Simulation summary

Zn2Na2O3 (space group #14) | HSE06, without spin-orbit coupling | calculated band gap in the photodiode 2.70 eV
AgYSrS3 (space group #63), wavelength: 980, thickness: 1000, diameter: 20, bias: 1, gap: HSE06, bands: hse06 | HSE06, with r2SCAN's spin-orbit correction | calculated band gap in the photodiode 2.65 eV
BaNaTeF (space group #129), wavelength: 230, thickness: 2000, diameter: 50, bias: 3, gap: HSE06, bands: semilocal | HSE06, with r2SCAN's spin-orbit correction | calculated band gap in the photodiode 3.30 eV
Y4Ba3O9 (space group #146), wavelength: 355, thickness: 2000, diameter: 50, bias: 3, gap: HSE06, bands: semilocal | HSE06, with r2SCAN's spin-orbit correction | calculated band gap in the photodiode 5.12 eV
tetragonal silver indium disulfide | HSE06, with r2SCAN's spin-orbit correction | calculated band gap in the photodiode 1.47 eV
BiYSe3 (space group #160) | HSE06, with r2SCAN's spin-orbit correction | calculated band gap in the photodiode 0.76 eV
Cd3TeSe2 (space group #43) | HSE06, with r2SCAN's spin-orbit correction | calculated band gap in the photodiode 1.28 eV
Ba3OTe2 (space group #62) | HSE06, with r2SCAN's spin-orbit correction | calculated band gap in the photodiode 2.34 eV
RbPaO3 (space group Pm-3m) | HSE06, with r2SCAN's spin-orbit correction | calculated band gap in the photodiode 4.29 eV
Mg2PN3 (space group #36) | HSE06, without spin-orbit coupling | calculated band gap in the photodiode 5.09 eV
ZnMg2Te3 (space group #9), wavelength: 355, thickness: 2000, diameter: 80, bias: 5, gap: HSE06, bands: semilocal, shift: 0.58 | HSE06, with r2SCAN's spin-orbit correction and a shift set by hand (remark: with an input set by hand) | calculated band gap in the photodiode 3.26 eV
WZr3N6 (space group #45), wavelength: 430, thickness: 500, diameter: 20, bias: 1.2, gap: HSE06, bands: semilocal | HSE06, with r2SCAN's spin-orbit correction | calculated band gap in the photodiode 2.39 eV
CdSbS2Cl (space group #62) | HSE06, with r2SCAN's spin-orbit correction | calculated band gap in the photodiode 2.38 eV
BeZn3O4 (space group #121) | HSE06, without spin-orbit coupling | calculated band gap in the photodiode 3.39 eV
Bi3SbSe6 (space group #11) | HSE06, with r2SCAN's spin-orbit correction | calculated band gap in the photodiode 0.89 eV
HfSi2O6 (space group #15), wavelength: 248, thickness: 2000, diameter: 80, bias: 5, gap: HSE06, bands: semilocal, hole mobility: 29 | HSE06, with r2SCAN's spin-orbit correction (remark: with an input set by hand) | calculated band gap in the photodiode 7.42 eV
CdAg3I3 (space group #12) | HSE06, with r2SCAN's spin-orbit correction | calculated band gap in the photodiode 1.06 eV
NbSe2Cl2 (space group P-1) | HSE06, with r2SCAN's spin-orbit correction | calculated band gap in the photodiode 1.87 eV
thortveitite (scandium pyrosilicate) (space group #12), wavelength: 193, thickness: 2000, diameter: 50, bias: 3, gap: HSE06, bands: semilocal, electron mobility: 41 | HSE06, without spin-orbit coupling (remark: with an input set by hand) | calculated band gap in the photodiode 6.39 eV
orthorhombic indium(II) sulfide (space group #58), wavelength: 405, thickness: 500, diameter: 20, bias: 1.2, gap: G0W0, bands: semilocal | G0W0@r2SCAN, with r2SCAN's spin-orbit correction | calculated band gap in the photodiode 1.96 eV
WSn2O5 (space group #14) | HSE06, with r2SCAN's spin-orbit correction | calculated band gap in the photodiode 2.83 eV
TlIBr (space group #52), wavelength: 355, thickness: 2000, diameter: 50, bias: 3, gap: HSE06, bands: semilocal | HSE06, with r2SCAN's spin-orbit correction | calculated band gap in the photodiode 1.82 eV
tin(II) tetrachloroaluminate (Al2SnCl8) (space group #15) | HSE06, with r2SCAN's spin-orbit correction | calculated band gap in the photodiode 4.85 eV
CaNdAlO4 (space group I4mm) | HSE06, without spin-orbit coupling (remark: 4f levels left out) | calculated band gap in the photodiode 4.61 eV
half-Heusler RhScTe, wavelength: 355, thickness: 2000, diameter: 50, bias: 3, gap: HSE06, bands: hse06 | HSE06, with r2SCAN's spin-orbit correction | calculated band gap in the photodiode 1.00 eV
Sr3SbN (space group #194) | HSE06, with r2SCAN's spin-orbit correction | calculated band gap in the photodiode 1.48 eV
SnAg2BaS4 (space group #23) | HSE06, with r2SCAN's spin-orbit correction | calculated band gap in the photodiode 1.38 eV
HfCa2O4 (space group #61), wavelength: 193, thickness: 2000, diameter: 50, bias: 3, gap: HSE06, bands: semilocal, electron mobility: 50 | HSE06, with r2SCAN's spin-orbit correction (remark: with an input set by hand) | calculated band gap in the photodiode 6.06 eV
wurtzite-derived beryllium silicon nitride | HSE06, without spin-orbit coupling | calculated band gap in the photodiode 6.50 eV
Au2SrSiSe4 (space group #23) | HSE06, with r2SCAN's spin-orbit correction | calculated band gap in the photodiode 1.29 eV
Sc3BiS6 (space group #11) | HSE06, with r2SCAN's spin-orbit correction | calculated band gap in the photodiode 2.17 eV
MgHfO3 (space group R3c) | HSE06, with r2SCAN's spin-orbit correction | calculated band gap in the photodiode 6.85 eV